Calculated properties

formula & space group & case & method & remark & highest optical phonon frequency at Γ [1/cm] \\
\hline
HgHf$_{2}$I$_{2}$Br$_{2}$ & C2/m, No. 12 & - & r2SCAN meta-GGA & without LO-TO splitting & 194 \\
InK$_{2}$CsCl$_{4}$ & P2/m, No. 10 & - & r2SCAN meta-GGA & without LO-TO splitting & 156 \\
W$_{3}$Se$_{2}$Te$_{4}$ & P-6m2, No. 187 & - & rVV10 & without LO-TO splitting & 272 \\
Ba2Cu2STeSe & Cm & +2% biaxial strain in the (001) plane & HSE06 hybrid DFT & without LO-TO splitting & 247 \\